low-density amorphous structure of InGaZnO4 at 5.53 grams per cubic centimetre, O atom (bonded to 3 In and 1 Zn; 3.47 Å from the defect) at interstitial H (charge -1; as a hydroxyl; nearest metals Zn at 2.4 Å, Zn at 2.6 Å, In at 2.8 Å, Zn at 3.2 Å and In at 3.3 Å) by LAK on r2SCAN geometries (remark: such values missed their lab check; a learned potential made the glass; metals trap two of the electrons, and in HSE06 such forms are almost never as stable as charge +1) => ¹⁷O quadrupolar coupling constant C_Q -1.59 MHz